DFT results

formula  space group  functional  states at the Fermi level [per eV per atom]
Mg$_2$In$_3$Sn$_3$  Pmmm  DFT-r2SCAN  0.41
V$_2$MnGa  Immm  DFT-r2SCAN  0.89
Y$_3$Ga$_3$Ge$_2$  Cmcm  DFT-r2SCAN  0.40
Ta$_2$NbB$_6$  P6/mmm  DFT-r2SCAN  0.34
Ca$_3$Ag$_3$Au$_2$  P$\bar{6}$2m  DFT-r2SCAN  0.32
ZrTiMn4  C2/m  DFT-r2SCAN  0.52
MgTiCoNi  F$\bar{4}$3m  DFT-r2SCAN  0.42
Mn$_6$CoRu  Cmmm  DFT-r2SCAN  0.35
CaScCr2O8  I-4m2  r2SCAN+U  0.15
Ru3CuAl4  Pmmm  DFT-r2SCAN  0.23
ZrAuZn  Immm  DFT-r2SCAN  0.46
Sr$_2$PdGa$_3$  Pmm2  DFT-r2SCAN  0.57
Sc$_6$AuZn$_3$  P2$_1$/m  DFT-r2SCAN  0.62
Ti$_4$CuC$_3$  P6$_3$/mmc  DFT-r2SCAN  0.47
ScCo4Si2  P42/mnm  DFT-r2SCAN  0.66
YNpAs$_2$  P4/mmm  DFT-r2SCAN  0.17